DFT results

With RPBE//r2SCAN+rVV10, we obtain for the reaction H(surface) + 1/2 Br2(g) → Br(surface) + 1/2 H2(g) on Si(111), with one H on each top Si atom, after replacing 2.6 H per nm² by Br (1.15 nm² cell) (remark: r2SCAN+rVV10 missed its lab check on metals) a mean reaction energy between zero coverage and this coverage of -1.16 eV.
With r2SCAN, we obtain for an H atom (of a hydroxyl; nearest O at 0.995 and 1.82 Å; its O has In at 2.23 Å (which has 5 O), In at 2.26 Å (6 O), In at 2.31 Å (5 O)) at interstitial H (charge +1; as a hydroxyl; nearest metals In at 2.6 Å, In at 2.6 Å, In at 2.7 Å, Ga at 2.8 Å and In at 3.0 Å) in non-crystalline In–Ga–Zn oxide with [In]:[Ga]:[Zn] = 4:2:3 (remark: such values missed their lab check, which had only other elements; a learned potential made the glass) a ²H quadrupole coupling constant C_Q of 0.207 MHz and a η (EFG) of 0.06.
With r2SCAN+rVV10, we obtain for an isolated Cl atom on suspended pristine monolayer h-BN (at the point of landing) a highest harmonic vibrational frequency of the guest (sheet fixed) of 143 cm-1.
Calculations on orthorhombic Ba$_3$Li$_4$Sb$_4$ (Immm) (relaxed using the r2SCAN functional, a the shortest axis and c the longest) with LAK + Boltzmann transport with a constant mean free path (remark: the same calculation in r2SCAN missed its lab check; without dispersion, so weakly bound layers or chains may lie too far apart; its Fermi surface is small, so slight doping could change this greatly; it has a gap, or nearly one, in some functional, so may be no metal; a component's sign depends on the scattering that is assumed; so anisotropic that a polycrystal's value can lie far from the mean; numerically unsure, as it hardly conducts in one direction) yield a normal Hall coefficient at 295 K (low field along a, negative for n-type conduction) of 2310 ×10⁻¹⁰ m³/C, an ordinary R$_H$ at 295 K (H ∥ b, low-field limit, negative if electron-like) of 3300 ×10⁻¹⁰ m³/C, a 295 K low-field ordinary Hall coefficient (B along c, electrons negative, holes positive) of 47.1 ×10⁻¹⁰ m³/C and a low-field ordinary Hall constant at 295 K, averaged over field directions (positive if hole-like) of 1890 ×10⁻¹⁰ m³/C.
With detailed balance with unit sticking on rev-vdW-DF2, we obtain for RhCl₃ on Si-terminated RhSi(011) (MnP prototype, axes b < a < c) (remark: this method missed its lab check on binding energies; some starts fell apart, so it may be short-lived) a log10(k$_{des}$/s⁻¹) at 200 °C of -32.0, a log10(k$_{des}$/s⁻¹) at 300 °C of -23.3 and a log10(k$_{des}$/s⁻¹) at 400 °C of -17.2.
Calculations on the reaction Ga(OCH3)3* → Ga vacancy + Ga(OCH3)3(g) at a top Ga atom (originally bonded to 5 F) on fivefold site of GaF$_3$(01$\bar{1}$2) (2.01 nm² slab cell) with rev-vdW-DF2//r2SCAN+rVV10 (remark: not checked against measurements; a state may be metastable) yield a ΔE$_{des}$ of the etch product of 3.97 eV.
With B2GP-PLYP-D3(BJ)//ωB97X-D3(BJ), we obtain for the gas-phase electron-impact dissociative ionization MoO$_2$Cl$_2$(OH$_2$) + e⁻ → H$_2$O⁺ + MoO$_2$Cl$_2$ + 2e⁻ (remark: not checked against measurements) a thermodynamic threshold energy at 0 K of 12.83 eV.
Calculations on AlHCp adsorbed on Al/Co-terminated CoAl(110) with rev-vdW-DF2 yield a shortest Al-Co distance (adsorbate Al, surface Co) of 2.30 Å, a shortest bond between an Al atom of the adsorbate and an Al atom of the surface of 2.53 Å, a shortest C-Co distance (adsorbate C, surface Co) of 2.07 Å, a shortest C-Al distance (adsorbate C, surface Al) of 2.51 Å, a shortest H-Co distance (adsorbate H, surface Co) of 1.54 Å and a d(Al–C) in the adsorbate of 2.08 Å.
With a mean-field microkinetic model on optB88-vdW//rev-vdW-DF2 (worse than guessing on published processes), we obtain for two-step thermal ALD of Rh on Rh(211), with a [RhCl(PF₃)₂]2 dose followed by a HCOOH dose (doses: 10 Pa for 2 s then 100 Pa for 10 s, with 5 s purges) (remark: this model missed its lab check; every site acts as a step edge in the model) an upper bound of the ALD temperature window, 50–400 °C scan of 350 °C.
With r2SCAN+rVV10, we obtain for a C atom (in C2H5; bonded to 2 H and C, and to Al of the surface) of reacted ZnEt2 (split into C2H5Zn (on O) and C2H5 (on Al)) on clean (0001) face of Al$_2$O$_3$ in the alpha phase (at a coverage of 0.73/nm²) (remark: other products may be lower) a bond distance R(C–H) of 1.10 Å, a r(C-C) of 1.54 Å, an interatomic distance of the C-Al bond (adsorbate to substrate) of 1.97 Å and a z coordinate relative to the highest non-hydrogen atom of the slab without adsorbate of 2.5 Å.
Calculations on HF$_2$⁻-induced splitting of Si(OH)$_3$-OSi(OH)$_3$ (SiO$_2$ model cluster) at its Si–O bond under aqueous conditions (4 additional explicit water molecules, 1 M etchant, associative mechanism) with ωB97M-V/SMD//B3LYP-D4 (remark: this method missed its lab check) yield a ΔG$_{RC}$ relative to isolated reactants (T = 25 °C) of -8.8 kJ/mol, a G$_{rel}$ of the 1st TS (forming Si–F bond, 25 °C, zero at separated reactants) of 34.0 kJ/mol, a Gibbs free energy of the intermediate (adduct) relative to the separated reactants at 25 °C of 12.0 kJ/mol, a Gibbs energy of the Si–O cleavage/H-transfer transition state TS2 at 25 °C relative to the reactants at infinite separation of 26.7 kJ/mol and a relative Gibbs energy of the post-reaction complex (25 °C, separated reactants as zero) of -8.0 kJ/mol.
Calculations on In/La co-substituted wurtzite AlN with cation-site fractions of 4.17% In and 4.17% La (zero external stress, random alloy modelled by one Al$_{44}$In$_2$La$_2$N$_{48}$ SQS, no domain walls) with r2SCAN (remark: the same calculation in r2SCAN+rVV10 missed its lab check) yield a piezo coefficient d33 of 5.4 pm/V, a piezo coefficient d31 of -2.3 pm/V, a piezo coefficient d15 of -3.7 pm/V and an effective piezoelectric coefficient d33,f of a clamped film along c of 4.02 pm/V.